Computed values

[r2SCAN+rVV10] orthorhombic CsTbZnS₃ [Cmcm, #63]: electron band mass = 0.64 m0
[r2SCAN meta-GGA] tetragonal LaSc₂Al₃ [P4/mmm, #123]: (ρλ)_max (worst transport axis) = 43.8 ×10⁻¹⁶ Ω m²
[r2SCAN meta-GGA] orthorhombic ScAu₅Zn₆ [Immm, #71]: (ρλ)_max (worst transport axis) = 20.7 ×10⁻¹⁶ Ω m²
[r2SCAN+rVV10] triclinic C₁₄H₂₀CoN₈O₈ [P1̄, #2]: electron band mass = 21.00 m0
[r2SCAN meta-GGA] rhombohedral CaAu₈Sn₃ [R3m, #160]: occupation n_5d per Au atom = 9.7, mean energy of the filled gold 5d states measured from the Fermi level = -4.45 eV, occupation n_5s per Sn atom = 1.8, mean energy of the filled tin 5s states measured from the Fermi level = -6.57 eV, occupation n_5p per Sn atom = 2.7, mean energy of the filled tin 5p states measured from the Fermi level = -3.13 eV
[r2SCAN meta-GGA] 9R-BaRuO3 [R-3m]: electron band mass = 6.20 m0
[r2SCAN meta-GGA] orthorhombic Zr₃SbN [Cmcm, #63]: occupation n_4d per Zr atom = 3.0, mean energy of the filled zirconium 4d states measured from the Fermi level = -2.53 eV, occupation n_5s per Sb atom = 1.4, mean energy of the filled antimony 5s states measured from the Fermi level = -10.64 eV, occupation n_5p per Sb atom = 3.6, mean energy of the filled antimony 5p states measured from the Fermi level = -3.96 eV
[r2SCAN meta-GGA] orthorhombic Cu₂GeTe₂S [Imm2, #44]: S quadrupolar coupling magnitude = 22.0 MHz, highest pure quadrupole resonance frequency of sulfur = 11.4 MHz
[r2SCAN meta-GGA] orthorhombic BaMg₂Zn₆ [Immm, #71]: DOS at the Fermi level = 0.42 per eV per atom
[r2SCAN meta-GGA] Zr3Ni4Sb4 [I-42m]: ∂Eg/∂p = 1.6 meV/GPa, theoretical bandgap volume deformation potential αV = -0.19 eV, theoretical volume deformation potential of the minimum direct band gap = -0.12 eV, bulk modulus −V(∂P/∂V) = 117 GPa
[r2SCAN meta-GGA] orthorhombic V₃W₃B₄ [Amm2, #38] (remark: metallic, and in good metals electrons carry most of the heat): Pugh ratio (K/G) = 1.41, longitudinal sound velocity vL = 7.26 km s⁻¹, transverse elastic wave velocity vt = 4.39 km s⁻¹, average speed of sound = 4.85 km s⁻¹, Debye temp. = 658 K, minimum lattice thermal conductivity κ_min = 1.9 W m⁻¹ K⁻¹
[r2SCAN meta-GGA] orthorhombic CaMg₄Au [Pmma, #51]: σ_abs/V for a small spherical nanoparticle in water at λ = 400–700 nm = 16 μm²/μm³, σ_abs/V for a small spherical nanoparticle in water at λ = 700–1350 nm = 3.6 μm²/μm³
[r2SCAN meta-GGA] orthorhombic Hf₃PN [Cmcm, #63]: volume per atom = 15 Å³ per atom
[r2SCAN shifted to the HSE06 gap+SOC] monoclinic Rb₂Pb₂Te₂S [C2/m, #12]: long-wavelength index of refraction = 2.86, clamped-ion dielectric permittivity ε(∞) = 8.17, optical constant n at 589 nm = 2.75, optical anisotropy Δn in the long-wavelength limit = 0.492, birefringence Δn at 589 nm = 0.503, photon energy hν at the 1 per micron onset of direct absorption = 1.15 eV
[r2SCAN+U] Na3PuCl8 [P2]: occupation n_6d per Pu atom = 2.2, occupation n_5f per Pu atom = 4.8, normalized first moment of the occupied Pu 5f projected density of states about the VBM = -1.42 eV, occupation n_3p per Cl atom = 5.4, normalized first moment of the occupied Cl 3p projected density of states about the VBM = -1.24 eV
[r2SCAN meta-GGA] tetragonal FeCo₃Al₂ [P4/mmm, #123]: bare intraband plasma frequency ħω_p = 4.35 eV, lowest plasmon energy = 18.13 eV, percentage of solar radiation absorbed by an opaque slab = 46 %, visible transmittance T_vis at a film thickness of 10 nm = 21 %, spectral extent of optical hyperbolicity = 0.00 eV, average imaginary part of the interband relative permittivity (800–2500 nm) = 22